Calculated properties

AlNb3 in Pm-3n, free-standing 0.58 nm diameter [110] nanowire, 11 atoms/cell, cell formula Al3Nb8 | r²SCAN | share of the bulk's bonds lost in the ideal cut (bonds of up to 3.49 Å): 50 % | share of undercoordinated atoms in the ideal cut: 100 %